Computed values

Formula & Symmetry & Functional & E$_f$ [eV atom⁻¹] \\
\hline
CaBePF & P4/nmm, #129 & DFT-r2SCAN & -2.14 \\
La$_2$Ru & P4$_2$/mnm, #136 & DFT-r2SCAN & -0.28 \\
LaCmPo$_6$ & Amm2, #38 & r²SCAN+rVV10 & -0.94 \\
BiCrO3 & R3c & r²SCAN+U & -1.85 \\
SrCaSn & P21/m & DFT-r2SCAN & -0.79 \\
Nb3Fe8Ni & R3m & DFT-r2SCAN & 0.02 \\
SrCa2RhO6 & P21/c & DFT-r2SCAN & -2.16 \\
ZrAu4Ga2 & R-3m & DFT-r2SCAN & -0.33 \\
Ca$_2$Rh$_5$InSi$_2$ & P4/mbm, #127 & DFT-r2SCAN & -0.84 \\
Sr(HF2)2 & Fddd & DFT-r2SCAN & -2.81 \\
Sr2Ru2Ga3 & C2/m & DFT-r2SCAN & -0.33 \\
Ta$_4$Pd$_3$S$_{16}$ & C2/m, #12 & r²SCAN+rVV10 & -0.75 \\
K$_2$LiFeCl$_6$ & Fm$\bar{3}$m, #225 & r²SCAN+U & -1.75 \\
monoclinic CsLiSO$_4$ & - & DFT-r2SCAN & -2.06 \\
Ni$_5$IrCu$_2$ & Immm, #71 & DFT-r2SCAN & 0.04 \\
ScHfCu & C2/m, #12 & DFT-r2SCAN & -0.10 \\